Calculated properties

formula; symmetry; method; remark; ω_max(Γ) [cm-1]
ordered AlSb0.6As0.4; Cm, #8; DFT-r2SCAN; without LO-TO splitting; 347
intermetallic Ti2Cu; P21/m, #11; PET-MAD-S 1.6 (machine-learned potential); "doubtful; without LO-TO splitting"; 262